DFT results

HSE06 on r2SCAN geometries predicts that an O atom (bonded to 1 In and 2 Zn; 3.47 Å from the defect) at an O vacancy holding two H (charge 0; as two H on metals; the missing O was bonded to 2 In, 1 Ga and 1 Zn; nearest metals In at 2.0 Å, Ga at 2.3 Å, In at 2.5 Å, Zn at 2.5 Å and Zn at 3.4 Å) in low-density a-InGaZnO4 model with ρ = 4.75 g·cm⁻³ (remark: such values missed their lab check; a learned potential made the glass) has a nuclear quadrupole coupling constant C_Q of ¹⁷O of 6.18 MHz.